Computed values

Q: What does hybrid DFT (HSE06) give for Vac_{N} (q = 0) in Ca3GaN [No. 221] (cell size N_atoms = 35)?
A: The density of states within about 0.4 eV of the Fermi energy is 0.530 states/eV per atom.